Task: estimate the DFT-LDA result for HfO2, polar orthorhombic phase (Pca21) (stress-free, single domain, axis 1 the long one and 3 along the polarization as counted from fluorite) (remark: not checked against measurements).
Answer: piezoelectric stress coefficient e33 -1.47 C/m2, piezoelectric stress coefficient e31 -1.27 C/m2, piezoelectric stress coefficient e32 -1.36 C/m2, piezoelectric stress coefficient e15 -0.16 C/m2 and piezoelectric stress coefficient e24 0.71 C/m2